DFT results

When hexagonal MgPdSi (P63/mmc, No. 194) is calculated with r2SCAN meta-GGA, the mass density is 5.54 g/cm3, the signed distance to the hull of all other phases (positive above) is 119 meV per atom, the E_coh is 3.94 eV atom⁻¹ and the N(EF) is 0.30 per eV per atom.
We ran r2SCAN+rVV10 on triclinic K2MgMo2O8·2H2O (P-1, No. 2) and found that its mass density is 3.13 g/cm3, its signed distance to the hull of all other phases (positive above) is -15 meV per atom and its E_coh is 4.82 eV atom⁻¹. When it is measured, the density is 3.037 g/cm³ (triclinic, X-ray density, X-ray powder diffraction).
We ran DFT (PBEsol) on tetragonal Ba8CaZn7As8F8 (I-4m2, No. 119) and found that its mass density is 5.71 g/cm3 and its signed distance to the hull of all other phases (positive above) is 22 meV per atom.
We ran r2SCAN meta-GGA on CaCu2O4 (I41/a) and found that its mass density is 5.02 g/cm3, its signed distance to the hull of all other phases (positive above) is -76 meV per atom and its E_coh is 4.54 eV atom⁻¹.
We ran r2SCAN meta-GGA on inverse spinel MgIn2S4 (Imma, No. 74) and found that its mass density is 4.08 g/cm3, its signed distance to the hull of all other phases (positive above) is -8 meV per atom and its E_coh is 3.65 eV atom⁻¹. As measured, MgIn2S4 (spinel, Fd-3m) has a density of 4.132 g/cm³ (X-ray density).
When rhombohedral La2AlRuO6 (R-3, No. 148) is calculated with r2SCAN meta-GGA, the mass density is 7.10 g/cm3 and the E_coh is 6.45 eV atom⁻¹.
We ran r2SCAN meta-GGA on tetragonal ZnInGaS4 (I-4, No. 82) and found that its mass density is 3.94 g/cm3, its signed distance to the hull of all other phases (positive above) is 3 meV per atom and its E_coh is 3.50 eV atom⁻¹.
We ran r2SCAN meta-GGA on trigonal Co12Si18C (P31m, No. 157) (non-spin-polarized) and found that its mass density is 5.37 g/cm3, its E_coh is 5.00 eV atom⁻¹ and its N(EF) is 0.469 per eV per atom.
We ran r2SCAN+rVV10 on trigonal BaMg5Sb4 (P-3m1, No. 164) and found that its mass density is 4.27 g/cm3, its signed distance to the hull of all other phases (positive above) is 12 meV per atom and its E_coh is 2.96 eV atom⁻¹.
When C40 VSi2 (P6422, No. 181) is calculated with r2SCAN meta-GGA, the mass density is 4.75 g/cm3, the signed distance to the hull of all other phases (positive above) is -115 meV per atom, the E_coh is 5.13 eV atom⁻¹ and the N(EF) is 0.52 per eV per atom. In experiments on VSi2 (P6422), the density is 4.71 g/cm³ (CrSi2 type, X-ray density).
We ran r2SCAN meta-GGA on orthorhombic YbIrSb (Pnma, No. 62) and found that its mass density is 12.82 g/cm3, its signed distance to the hull of all other phases (positive above) is -18 meV per atom, its E_coh is 4.77 eV atom⁻¹ and its N(EF) is 1.48 per eV per atom.
When rhombohedral Mn2Fe4GeSi (R-3m, No. 166) is calculated with r2SCAN meta-GGA, the mass density is 7.73 g/cm3, the signed distance to the hull of all other phases (positive above) is 110 meV per atom, the E_coh is 4.29 eV atom⁻¹ and the N(EF) is 0.53 per eV per atom.
We ran r2SCAN+rVV10 on triclinic AgCdF6 (P-1, No. 2) and found that its mass density is 5.13 g/cm3, its signed distance to the hull of all other phases (positive above) is 29 meV per atom and its E_coh is 2.77 eV atom⁻¹.
We ran r2SCAN+U on monoclinic CaV4O6 (P21/m, No. 11) and found that its mass density is 4.90 g/cm3 and its signed distance to the hull of all other phases (positive above) is 17 meV per atom.
We ran r2SCAN meta-GGA on monoclinic CuAlTeSe (Cc, No. 9) and found that its mass density is 5.06 g/cm3, its signed distance to the hull of all other phases (positive above) is 16 meV per atom and its E_coh is 3.64 eV atom⁻¹.
When tetragonal Th4Si3S (I4/mmm, No. 139) is calculated with r2SCAN+rVV10, the mass density is 8.18 g/cm3, the signed distance to the hull of all other phases (positive above) is -4 meV per atom, the E_coh is 6.46 eV atom⁻¹ and the N(EF) is 0.41 per eV per atom.
When tetragonal TaAu (P4/mmm, No. 123) is calculated with r2SCAN meta-GGA, the mass density is 18.12 g/cm3, the signed distance to the hull of all other phases (positive above) is 103 meV per atom, the E_coh is 5.73 eV atom⁻¹ and the N(EF) is 0.59 per eV per atom.
When orthorhombic AcMgGa2 (Pnma, No. 62) is calculated with DFT (PBEsol), the mass density is 6.62 g/cm3, the signed distance to the hull of all other phases (positive above) is 23 meV per atom and the N(EF) is 0.51 per eV per atom.
When orthorhombic Ba4GeSiSe8 (Pmc21, No. 26) is calculated with r2SCAN+rVV10, the mass density is 5.08 g/cm3, the signed distance to the hull of all other phases (positive above) is 28 meV per atom and the E_coh is 4.45 eV atom⁻¹.
We ran r2SCAN+rVV10 on orthorhombic MgZn2O3 (Cmc21, No. 36) and found that its mass density is 4.80 g/cm3, its signed distance to the hull of all other phases (positive above) is 41 meV per atom and its E_coh is 4.37 eV atom⁻¹.
We ran r2SCAN meta-GGA on orthorhombic CoGaGe2 (Cmcm, No. 63) and found that its mass density is 7.65 g/cm3, its signed distance to the hull of all other phases (positive above) is 167 meV per atom, its E_coh is 3.77 eV atom⁻¹ and its N(EF) is 0.32 per eV per atom.
When monoclinic Cu2HgSiSeS3 (Cm, No. 8) is calculated with r2SCAN meta-GGA, the mass density is 5.51 g/cm3, the signed distance to the hull of all other phases (positive above) is 30 meV per atom and the E_coh is 3.49 eV atom⁻¹.
We ran r2SCAN meta-GGA on AuIn3O6 (P-1) and found that its mass density is 8.56 g/cm3, its signed distance to the hull of all other phases (positive above) is 31 meV per atom and its E_coh is 4.14 eV atom⁻¹.
We ran r2SCAN meta-GGA on α′-Ga2S3 (Cc, No. 9) and found that its mass density is 3.56 g/cm3, its signed distance to the hull of all other phases (positive above) is -32 meV per atom and its E_coh is 3.72 eV atom⁻¹. Experiment gives it a density of 3.65 g/cm³ (298 K) and a cohesive energy of 3.92 eV per atom (heats of formation).